Task: estimate the r²SCAN+rVV10 result for the reaction OH* → O* + H* (decomposition of an adsorbed fragment; the group's H moves to a surface N atom that is three or more bonds from its site, and its O atom bonds to a surface Al atom that is two bonds from its site) at two bonded surface atoms (Al-OH and N-H) on AlN(10$\bar{1}$0), otherwise clean (cell area 1.23 nm²).
Answer: product bond length r(H–N) for the newly formed bond 1.02 Å and product bond length r(O–Al) for the newly formed bond 1.79 Å